Computed values

When trigonal HfZr$_{2}$N$_{3}$ (P-3m1, No. 164) is calculated with DFT (PBEsol), the lattice parameter along the a axis is 3.203 Å and the lattice parameter c is 7.867 Å. In experiments on BaFe2As2 (I4/mmm), a = 3.962, c = 13.017 Å (ThCr2Si2 type, 298 K). When ThCr2Si2-type BaFe$_{2}$As$_{2}$ is calculated with DFT (PBE) (remark: doubtful), the lattice parameter along the a axis is 3.963 Å, the lattice parameter c is 12.59 Å, the ρ$_{calc}$ is 6.700 g/cm³, the mean nearest-neighbor separation is 2.538 Å and the shortest interatomic distance is 2.321 Å. When As$_{S}$ (site 2 of 3) in monoclinic Sn$_{2}$S$_{3}$Se (C2/m, No. 12) (8.33% As) is calculated with PBE+D3(BJ), the lattice parameter along the a axis is 24.55 Å, the cell parameter along the b axis is 3.730 Å, the lattice parameter c is 6.370 Å, the avg. dopant–NN distance (3 neighbors) is 2.733 Å and the change in average atomic volume is 0.504 %. When Cl substituting for Se in ZrSe2 (P-3m1) (under +0.75% of biaxial strain in the (0001) plane, 1 in 18) is calculated with PBE+D3(BJ), the lattice parameter along the a axis is 3.768 Å, the lattice parameter c is 6.033 Å, the avg. dopant–NN distance (3 neighbors) is 2.723 Å and the change in average atomic volume is 0.176 %. We ran DFT (PBE) on monoclinic NiCu$_{5}$ (P2/m, No. 10) and found that its lattice parameter along the a axis is 4.400 Å, its cell parameter along the b axis is 2.565 Å, its lattice parameter c is 6.248 Å, its ρ$_{calc}$ is 8.864 g/cm³, its mean nearest-neighbor separation is 2.533 Å and its angle β between the conventional lattice vectors a and c is 90.68 degrees. We ran DFT (PBEsol) on RhRu3 (P-6m2) and found that its lattice parameter along the a axis is 2.690 Å, its lattice parameter c is 8.530 Å, its ρ$_{calc}$ is 12.62 g/cm³, its mean nearest-neighbor separation is 2.621 Å and its average bond length from Ru to its 12 closest atoms is 2.658 Å. We ran DFT (PBE) on a (11-20) thin film of CdHgS$_{2}$ (about 8 Å thick ({110} on the underlying cubic axes)) and found that its lattice parameter along the a axis is 7.292 Å, its cell parameter along the b axis is 7.305 Å, its mean nearest-neighbor separation is 2.508 Å and its z$_{max}$ − z$_{min}$ of the atomic positions is 6.796 Å. We ran DFT (r2SCAN) on As$_{Ge}$ in tetragonal Si$_{2}$CGe (I-42d, No. 122) (1 in 8) and found that its lattice parameter along the a axis is 4.991 Å, its lattice parameter c is 9.535 Å, its avg. dopant–NN distance (4 neighbors) is 2.394 Å and its change in average atomic volume is -0.351 %. We ran DFT (PBEsol) on orthorhombic TaNb$_{7}$N$_{8}$ (Pmm2, No. 25) and found that its lattice parameter along the a axis is 2.956 Å, its cell parameter along the b axis is 5.512 Å and its lattice parameter c is 10.24 Å. We ran DFT (PBEsol) on Si$_{Al}$ (site 1 of 2) in trigonal Ta$_{3}$Mo$_{3}$Al$_{2}$C$_{4}$ (P3m1, No. 156) (16.7% Si) and found that its lattice parameter along the a axis is 3.063 Å, its lattice parameter c is 18.59 Å, its avg. dopant–NN distance (12 neighbors) is 2.890 Å and its change in average atomic volume is -0.451 %. Measurements on Ti4O5 (I4/m) find a = 6.632, c = 4.156 Å (tetragonal, phase stable below 720 C, X-ray diffraction). When tetragonal Ti$_{4}$O$_{5}$ (I4/m, No. 87) is calculated with DFT (PBE), the lattice parameter along the a axis is 6.632 Å, the lattice parameter c is 4.171 Å, the ρ$_{calc}$ is 4.914 g/cm³, the mean nearest-neighbor separation is 2.045 Å and the shortest interatomic distance is 2.012 Å. We ran DFT (PBEsol) on P$_{Ge}$ in B20 RuGe (1 in 16) and found that its lattice parameter along the a axis is 4.827 Å, its avg. dopant–NN distance (13 neighbors) is 2.764 Å and its change in average atomic volume is -0.233 %.